Computed values

cubic Ta [Im-3m], randomly distributed substitutional P on Ta sites, 12.0 for every 100 atomic sites of the perfect crystal by LDA on PBEsol geometries (remark: the lattice partly rebuilt itself on relaxing) → density of states at the Fermi level 0.86 states/(eV atom)
orthorhombic Al6Re [Cmcm], vacancy-mediated Al self-diffusion jump, 2.51 Å hop between equivalent Al(8f) sites, fractional vector (0, -0.26, -0.2) by RPBE + a wind-force scattering model (remark: the same calculation in r2SCAN missed its lab check; the calculated sign isn't robust; its sign is often wrong in transition metals) → electron-wind coefficient K, the wind's effective charge times the resistivity (negative if pushed along the electron flow) (current along the jump) -13 μΩ cm